Calculations on an O atom (bonded to 2 In and 2 Zn; 2.77 Å from the defect) at an O vacancy holding two H (charge 0; as two H on metals; the missing O was bonded to 1 In and 3 Zn; nearest metals Zn at 1.9 Å, Zn at 2.1 Å, Zn at 2.2 Å, In at 2.3 Å and Zn at 3.0 Å) in amorphous In-Zn oxide (In:Zn = 1:3) with r2SCAN (remark: such values missed their lab check; a learned potential made the glass) yield a C_Q(¹⁷O) of 1.76 MHz and an EFG asymmetry parameter η of 0.65. Calculations on interstitial O next to interstitial O in monoclinic HfO2 in P21/c (charge +1, at a 3-fold site of O, C1 symmetry, local vibrational mode: the 2nd highest of 2) with r2SCAN yield a modal KE fraction (O neighbor, 1.40 Å from defect O) of 0.26, a modal KE fraction (O neighbor, 1.48 Å from defect O) of 0.26, a share of the mode's kinetic energy (on the defect's O with the longer distance to its nearest O) of 0.25 and a share of the mode's kinetic energy (on the defect's O with the shorter distance to its nearest O) of 0.22. Calculations on the reaction O-H* + Hf(NMe2)4 → O-Hf(NMe2)3* + HNMe2 (first ligand exchange) on 4H-SiC(0001), with one OH on each top Si atom (0.98 nm² slab cell) with HSE06-D3(BJ)//r2SCAN+rVV10 (remark: r2SCAN+rVV10 missed its lab check on barriers; a barrierless path may exist; a lower path may exist; includes a rearrangement after desorption; on the hexagonally stacked one of this polytype's two terraces) yield an energetic span δE, max(E_j − E_i) with state j after state i, desorption included of 0.20 eV. With LAK ΔSCF on r2SCAN geometries, we obtain for a Zn atom (neighbours O at 1.93, 1.94 and 1.99 Å; H at 1.72 Å; nearest metal Zn at 2.88 Å; 1.72 Å from the defect) at an O vacancy holding two H (charge 0; as two H on metals; the missing O was bonded to 2 In and 2 Zn; nearest metals Zn at 2.1 Å, In at 2.2 Å, Zn at 2.6 Å, In at 3.2 Å and Ga at 3.4 Å) in low-density amorphous structure of InGaZnO4 at 5.24 grams per cubic centimetre (remark: not checked against measurements; a learned potential made the glass; includes a lasting rearrangement of the glass) a Zn 2p core-level shift (CLS) from the mean Zn binding energy in the pristine film of -0.14 eV. With LAK on r2SCAN geometries, we obtain for an In atom (bonded to 6 O; to 5 O without the defect; 2.54 Å from the defect) at interstitial H (charge +1; as a hydroxyl; nearest metals In at 2.5 Å, In at 2.7 Å, In at 2.7 Å, In at 2.7 Å and Zn at 2.7 Å) in amorphous In-Ga-Zn-O (In:Ga:Zn = 2:2:1) (remark: such values missed their lab check, which had only other elements; a learned potential made the glass; includes a lasting rearrangement of the glass) a ¹¹⁵In C_Q of 298 MHz. Calculations on AlHCl2 adsorbate on Al3Ti(110), Al-terminated with detailed balance with unit sticking on optB88-vdW//rev-vdW-DF2 (remark: the same calculation in rev-vdW-DF2 missed its lab check on binding energies) yield a log10 of the desorption rate constant in s⁻¹ at 200 °C of -2.5, a log10 of the desorption rate constant in s⁻¹ at 300 °C of 0.9 and a log10 of the desorption rate constant in s⁻¹ at 400 °C of 3.2. Calculations on O interstitial in amorphous In-Ga-Zn-O (In:Ga:Zn = 1:1:2) (at a site where it rests at charge 0 as a peroxide ion, with O bonded to Ga at 2.13 Å, Zn at 2.16 Å, In at 2.22 Å, and O bonded to Ga at 1.91 Å, Zn at 2.10 Å, Zn at 2.11 Å) with r2SCAN (remark: a learned potential made the glass; not checked against measurements, and a related check on crystals missed; one site in one model; includes a lasting rearrangement of the glass) yield a (2-/0) transition level above the valence band of 0.66 eV. Calculations on wurtzite-structure Ga0.75Sc0.25N with 16.7% of its cation sites occupied by Gd (0 GPa, one Ga28Sc12Gd8N48 quasirandom supercell, spatially uniform +P to −P switching through P6_3/mmc) with PBEsol (remark: not checked against measurements) yield a ferroelectric switching barrier of 158.3 meV per formula unit and an energy offset of the reversed-polarization state from the starting state, without dopant migration of -4.5 meV per formula unit.